We ran harmonic transition-state theory on RPBE//rev-vdW-DF2 on the decomposition SiCl2CH2CHCH2* → SiClCH2CHCH2* + Cl* over Si-terminated IrSi(011), indexed with b < a < c (remark: no saddle was found on the path) and found that its 200 °C forward rate constant, log10(k/s⁻¹) is 11.2, its 300 °C forward rate constant, log10(k/s⁻¹) is 11.6, its 400 °C forward rate constant, log10(k/s⁻¹) is 11.9 and its base-10 logarithm of the per-site reverse rate constant in s⁻¹ at 300 °C and unit coverages is 7.9.